DFT results

4H-SiC in P63mc, C on Si's site next to Sc on Si's site, 4H polytype, charge 0, spin 1/2, on the hexagonal site of Si and the quasi-cubic site of Si, about Cs symmetry, nucleus: C with 1 C at 1.41 Å, 2 Si at 1.91 Å and 1 Sc at 2.23 Å, 3.31 Å from the atom with the most spin / PBEsol on HSE06 geometries / ¹³C isotropic hyperfine parameter a_iso 4.48 MHz / ¹³C anisotropic hyperfine parameter b (A∥ = a + 2b) 5.05 MHz / Voronoi spin population of the atom 0.047 electrons
cubic diamond (carbon), Co substitutional, charge -1, spin 1, about C3v symmetry, nucleus: C with 4 C at 1.51 to 1.55 Å, 2.6 Å from the atom with the most spin, mean of 3 alike / DFT-HSE06 / ¹³C isotropic hyperfine parameter a_iso 5.74 MHz / ¹³C anisotropic hyperfine parameter b (A∥ = a + 2b) 0.99 MHz / Voronoi spin population of the atom 0.012 electrons / s-orbital spin population in the atom's PAW sphere 0.002 electrons / l = 1 component of the spin population in the atom's PAW sphere 0.006 electrons